Pd4S (P-421c) (+2% uniaxial strain along [110], other dimensions held) was studied in TASK, where its electronic DOS in a window of about ±0.2 eV centered on the Fermi energy equals 0.497 states/eV per atom.
Ru2LaGeAs (I4mm) was studied in HSE06, where its electronic DOS in a window of about ±0.2 eV centered on the Fermi energy equals 0.331 states/eV per atom, its G_VRH equals 85.73 GPa, its isotropic Young's modulus in the Voigt–Reuss–Hill (VRH) scheme equals 212.2 GPa, its elastic constant C11 equals 273.4 GPa, its elastic constant C12 equals 98.06 GPa and its elastic constant C13 equals 78.61 GPa.
Within HSE06, fluorite-type Sn2Pt (+2% biaxial strain in (111), no Poisson relaxation) is found to have an electronic DOS in a window of about ±0.2 eV centered on the Fermi energy of 0.288 states/eV per atom, a Fermi velocity averaged over the Fermi surface of 10.52 10⁵ m/s, an E(ε) − E(0) of 13.04 meV per atom and a mean in-plane normal stress in the tension-positive convention of 4.418 GPa.
ordered InP0.5Sb0.5 (C2/m) was studied in HSE06, where its electronic DOS in a window of about ±0.2 eV centered on the Fermi energy equals 0.393 states/eV per atom, its Fermi velocity averaged over the Fermi surface equals 8.803 10⁵ m/s, its G_VRH equals 23.53 GPa, its isotropic Young's modulus in the Voigt–Reuss–Hill (VRH) scheme equals 63.11 GPa, its ν (Hill average) equals 0.341 and its longitudinal wave velocity of the polycrystalline aggregate equals 3.855 km/s.